DFT results

α-cristobalite SiO₂(101) surface with 4.9 single silanol groups/nm², reaction O-Sn(iPr)(NMe2)2* + H2O → O-Sn(iPr)(NMe2)(OH)* + HNMe2 (co-reactant's ligand exchange; following O-H* + Sn(iPr)(NMe2)3 → O-Sn(iPr)(NMe2)2* + HNMe2; the grafted Sn is bonded to one O of the surface), 1.63 nm² supercell by HSE06-D3(BJ)//r²SCAN+rVV10 with a ωB97M-V cluster correction (remark: not checked against measurements) => adsorption energy before reaction (negative if bound) -0.66 eV, reaction energy (from the separated reactants to the separated products) -0.12 eV, reaction energy (from the separated reactants to the adsorbed products, before desorption) -0.71 eV, desorption energy of the gaseous product 0.58 eV
Si(111), with one Cl on each top Si atom, etch step F2(g) → F (on its neighbour Si) + F (on the site's own Si), with the surface's Si-Si and Si-Si (the named bond) parted, and Si-Cl formed (the first reaction of F2 near the Si-Si back bond of (*Si)2SiCl2; once the site has reacted with 1 Cl2), 1.15 nm² cell by RPBE//r²SCAN+rVV10 (remark: not checked against measurements; an adsorbed atom starts beneath the surface; includes the strain of a crowded layer) => adsorption energy before reaction (negative if bound) 0.08 eV, reaction energy (from the separated reactants to the product) -6.73 eV
dimer-reconstructed Ge(100)-(2×1) surface with each dimer atom capped by one Cl, etch step (*Ge)2(*GeCl)GeCl + Cl2(g) → (*Ge)(*GeCl)GeCl2 + *GeCl (Cl2 breaking the Ge-Ge back bond), 1.28 nm² surface cell by RPBE//r²SCAN+rVV10 (remark: not checked against measurements) => adsorption energy before reaction (negative if bound) 0.12 eV, reaction energy (from the separated reactants to the product) -0.23 eV
Si₀.₅Ge₀.₅(100)-(2×1) slab with every dimer atom bonded to a single Cl, etch step (*Ge)(*Si)SiCl2 + Cl(g) → (*Ge)SiCl3 + *Si• (Cl• breaking the Si-Si back bond; once the site has reacted with 1 Cl2), 1.22 nm² surface cell by HSE06-D3(BJ)//r²SCAN+rVV10 with a ωB97M-V cluster correction (remark: not checked against measurements; includes the strain of a crowded layer; one random arrangement of the alloy; without the halogen atom's spin-orbit coupling) => adsorption energy before reaction (negative if bound) -0.24 eV